## tetragonal HfZrTa2Si2 in I4mm
GGA-PBEsol results
average volume per atom: 17.6 Å^3/atom

## FePt3 in P4/mmm
HSE results
calculated Eg: 0.00 eV